Computed values

PBE run on MoCoSi [F-43m] finished: electronic density of states near the Fermi level (within about 0.2 eV) = 1.254 states/eV per atom, average band velocity magnitude at EF = 1.870 10⁵ m/s, largest local spin magnetic moment μ_spin = 0.341 μB
r2SCAN run on In3Sn [Cmmm], +1.5% biaxial strain in the (010) plane, other dimensions held finished: electronic density of states near the Fermi level (within about 0.2 eV) = 0.442 states/eV per atom, average band velocity magnitude at EF = 10.38 10⁵ m/s, total energy per atom referenced to zero strain = 3.781 meV/atom, average of the two in-plane principal stresses (tension taken as positive) = 1.492 GPa